Calculations on VFe$_{2}$Co [P4/mmm] with r²SCAN yield a shear elastic modulus of 89.6 GPa, an E of 227 GPa, a Poisson ratio of 0.26, a crystal density of 7.68 g/cm^3, a bulk modulus B of 160 GPa and an elastic anisotropy index Aᵁ of 0.40.
With HSE, we obtain for WTeCl9 [P-1] a maximum magnitude of the atomic-sphere moment μ(W) of 0.57 μB.
Calculations on BaBiAlO$_{4}$ [P2$_{1}$/m] with r²SCAN yield a formation enthalpy of -2.49 eV per atom.
Calculations on Sc$_{3}$PdPt$_{2}$ [P4/mmm] with r²SCAN yield a ρλ figure of merit along the worst transport axis of 8.42 ×10⁻¹⁶ Ω m².
Calculations on Rb$_{3}$PrBi$_{2}$Se$_{6}$ [C2/m] with r2SCAN+rVV10 yield a ⟨q$_{Bader}$⟩(Rb) of 0.79 e, a ⟨q$_{Bader}$⟩(Pr) of 1.90 e, a ⟨q$_{Bader}$⟩(Bi) of 1.20 e and a ⟨q$_{Bader}$⟩(Se) of -1.11 e.
Calculations on La$_{5}$As$_{4}$Te [Immm] with r2SCAN+rVV10 yield a bare intraband plasma frequency ħω_p of 2.79 eV, a lowest of the three principal unscreened plasma energies of 2.46 eV, a lowest plasmon frequency of 0.92 eV, an interband transition threshold of 1.41 eV, an extent of the optically clear region above the plasmon energy of 0.50 eV and a solar absorptance α$_{s}$ (opaque) of 67 %.
Calculations on Sc$_{3}$TiGa$_{4}$ [Pmma] with r²SCAN yield an average atomic basin volume of scandium from Bader analysis of 12.1 Å^3, an average atomic basin volume of titanium from Bader analysis of 13.5 Å^3 and an average atomic basin volume of gallium from Bader analysis of 23.4 Å^3.
Calculations on KPaOS$_{2}$ [P4/mmm] with r2SCAN shifted to the HSE06 gap yield a calculated absorption onset relative to the band gap of 0.11 eV, a direct optical absorption onset E$_{onset}$ at 10 μm⁻¹ of 2.59 eV, a direct absorption coefficient at 589 nm of 0.00 per μm and a limiting efficiency of a 0.5-micrometre-thick solar cell based on the direct absorption spectrum of 12.7 %.
With r²SCAN, we obtain for Co$_{2}$Al$_{3}$Si [Fd$\bar{3}$m] a bulk modulus K of 165 GPa.
Calculations on TiTa4Nb [P-3m1] with r²SCAN yield a plasma frequency of 5.74 eV, an rms band velocity at the Fermi level of 4.10 ×10⁵ m/s, a resistivity–mean free path product (ρλ) of 6.77 ×10⁻¹⁶ Ω m², a minimum plasma energy ħω_p of 5.62 eV, a maximum plasma energy ħω_p of 5.97 eV and an electrical resistivity times electron mean free path (ρ·λ) for transport along the best axis of 6.51 ×10⁻¹⁶ Ω m².
With r²SCAN, we obtain for the 193Ir Mössbauer spectrum of La$_{5}$IrGe$_{2}$ [Pbam] a δ$_{IS}$ (Ir, rel. to Ir metal) of 3.17 mm/s.
Calculations on Ba$_{2}$LaRh$_{4}$Sb$_{3}$ [P$\bar{4}$m2] with r²SCAN yield a total spin moment M$_{spin}$ with spin–orbit coupling (SOC) of 0.65 μB per formula unit.
Calculations on SrCu$_{3}$ [P6$_{3}$/mmc] with r²SCAN yield a bare intraband plasma frequency ħω_p of 5.20 eV, a lowest of the three principal unscreened plasma energies of 2.91 eV, a lowest plasmon frequency of 7.40 eV, a localized surface plasmon resonance quality factor −ε$_{1}$/ε$_{2}$ at 633 nm of 1.2, a solar absorptance α$_{s}$ (opaque) of 31 % and a visible light transmittance of a 10 nm film of 49 %.
With r2SCAN + SOC, we obtain for Mg$_{3}$TiO$_{2}$(BO$_{3}$)$_{2}$ [Pmc2$_{1}$] a valence-band spin splitting of 0.00 meV and a magnitude of the conduction-band spin splitting of 0.00 meV.
With r2SCAN shifted to the HSE06 gap, we obtain for Cu7PS6 [P213] a long-wavelength index of refraction of 2.86, a high-frequency dielectric constant of 8.18, a real refractive index (589 nm) of 3.15, a direct optical absorption onset E$_{onset}$ at 1 μm⁻¹ of 2.50 eV, a calculated absorption onset relative to the band gap of 0.59 eV and a direct optical absorption onset E$_{onset}$ at 10 μm⁻¹ of 3.06 eV.
With r²SCAN, we obtain for La$_{2}$Au$_{3}$Ga$_{4}$Sn [P$\bar{4}$m2] a ⟨q$_{Bader}$⟩(La) of 1.59 e, a ⟨q$_{Bader}$⟩(Au) of -1.26 e, a ⟨q$_{Bader}$⟩(Ga) of 0.17 e and a ⟨q$_{Bader}$⟩(Sn) of -0.09 e.